Calculations on Nb₂Fe (P3̄m1) (at the lattice parameters of Nb₂Ru) with r2SCAN yield a lowest optical phonon frequency at Γ (imaginary shown as negative) of 141.6 cm-1. With PET-OMAD-S (machine-learned potential), we obtain for WPt₃ (Pmmm) a lowest optical phonon frequency at Γ (imaginary shown as negative) of 91.49 cm-1. Calculations on LaCu₄In (F4̄3m) (under biaxial strain of +2% in the (001) plane) with r2SCAN yield a lowest optical phonon frequency at Γ (imaginary shown as negative) of 94.96 cm-1. Calculations on Ba4BiAsO8 (Cmmm) (-1.5% uniaxial strain along [100]) with HSE06 yield a lowest optical phonon frequency at Γ (imaginary shown as negative) of -41.23 cm-1.